Calculated properties

| Compound | Symmetry | Functional | Result |
|---|---|---|---|
| hexagonal Hf$_3$NiAu$_2$Al$_3$ | P$\bar{6}$2m | r2SCAN | Hf 5d orbital occupancy per atom 3.1; hafnium 5d band centre (filled states only, Fermi level at zero) -2.55 eV; Ni 3d orbital occupancy per atom 8.8; nickel 3d band centre (filled states only, Fermi level at zero) -2.59 eV; Au 5d orbital occupancy per atom 9.4; gold 5d band centre (filled states only, Fermi level at zero) -5.98 eV |
| La3Ir | Pnma | r2SCAN | ΔH$_f$ -0.54 eV per atom |
| tetragonal Hf$_3$VFe$_4$ | P4/mmm | r2SCAN | average volume per atom 15.0 Å^3/atom |
| trigonal Cs$_3$Ag$_2$CaBr$_9$ | P$\bar{3}$m1 | r2SCAN+rVV10 | d$_{NN}$(Ag–Br) 2.68 Å; d$_{NN}$(Ca–Br) 2.82 Å; d$_{NN}$(Cs–Br) 3.84 Å |
| tetragonal Ba$_2$RhN | P4/mmm | HSE06 | calculated energy gap 0.00 eV |
| Er6MnTe2 | P-62m | r2SCAN+rVV10 | Er-site m$_{spin}$ magnitude (incl. SOC, excl. 4f moments) 0.16 Bohr magnetons; Mn-site m$_{spin}$ magnitude (incl. SOC, excl. 4f moments) 3.32 Bohr magnetons; total spin moment without the 4f contribution (with SOC) 1.07 μB per formula unit |
| orthorhombic Cs$_3$Fe$_2$S$_4$ | Pnma | r2SCAN+rVV10 | m$_e$*[100] 16 m0 |
| Ba3Sr3Sb2P4 | P-62m | r2SCAN + spin-orbit coupling | valence-band spin splitting 0.00 meV; conduction-band spin splitting 0.00 meV |